{"compound": "MgYNi2", "space_group": "P63/mmc", "method": "MACE-MPA-0 (machine-learned potential)", "volume per atom [Å^3/atom]": 17}